MoCl6 [P-31m, No. 162], at a pressure of 2 GPa
functional: rev-vdW-DF2
volume: 22.1 Å³ per atom

C3H12AlN [R3m], +2.4% biaxial strain in the (11-20) plane
functional: DFT-LDA
volume: 8.5 Å³ per atom

CaHgGe [Pnma, No. 62]
functional: PET-MAD-S 1.6 (machine-learned potential)
volume: 23.3 Å³ per atom

BaAuRhP2 [I-4m2, No. 119]
functional: GGA-PBEsol
volume: 20.5 Å³ per atom

Cd3SeTe2 [I4/mmm, No. 139]
functional: WC
volume: 25.4 Å³ per atom

Sc3Ag3VSe8 [R-3m, No. 166]
functional: PET-OMat-S (machine-learned potential)
volume: 23.1 Å³ per atom

In2Al3N3P2 [R3m, No. 160], ε_[0001] = +3%, uniaxial
functional: PET-OMAD-S (machine-learned potential)
volume: 16.0 Å³ per atom

CaLaFe4Ge4 [P4/mmm, No. 123]
functional: HSEsol
remark: doubtful
volume: 17.8 Å³ per atom

ZnAc2O4 [I4/mmm, No. 139], under biaxial strain of +1% in the (001) plane
functional: GGA-PBEsol
volume: 14.8 Å³ per atom

La5Cd2Sn [I4/mcm, No. 140], under biaxial strain of -3.6% in the (001) plane
functional: r²SCAN
volume: 32.1 Å³ per atom

Ca2AgPt3 [R-3m]
functional: MACE-MPA-0 (machine-learned potential)
volume: 19.7 Å³ per atom

MoCr3Al2C2 [P3m1, No. 156]
functional: DFT-LDA
volume: 11.2 Å³ per atom

BeHgZn2Se4 [R3m, No. 160], ε_[0001] = +3%, uniaxial
functional: GGA-PBEsol
volume: 22.8 Å³ per atom

Pb4Mg2Se5Te [P-3m1]
functional: r²SCAN
volume: 27.4 Å³ per atom

Cu2HgSnSTe3 [Cm, No. 8], ε_[010] = +1%, uniaxial
functional: r²SCAN
volume: 28.0 Å³ per atom

TiV2AlC2 [P6_3/mmc, No. 194]
functional: HSE
volume: 11.1 Å³ per atom

TaRh2 [Pnma, No. 62]
functional: PET-OMat-S (machine-learned potential)
volume: 15.3 Å³ per atom

VIr2Zn [P4/mmm, No. 123]
functional: r²SCAN
volume: 13.8 Å³ per atom

Ni2Pd2Au3In2 [P1, No. 1], P1 configuration
functional: GGA-PBEsol
volume: 15.5 Å³ per atom

TiNiCu2 [P2_1/m, No. 11], under biaxial strain of -0.5% in the (001) plane
functional: HSE
volume: 12.5 Å³ per atom

Fe5Co4Mn [P4/mmm, No. 123]
functional: MACE-MPA-0 (machine-learned potential)
volume: 11.6 Å³ per atom

Li3AgAl4O8 [R-3m]
functional: SevenNet-0 (machine-learned potential)
volume: 10.4 Å³ per atom

ordered GeS0.2Te0.8 [R-3m, No. 166]
functional: AM05
volume: 24.3 Å³ per atom

BaSr2Li4 [Immm, No. 71]
functional: r²SCAN
volume: 39.6 Å³ per atom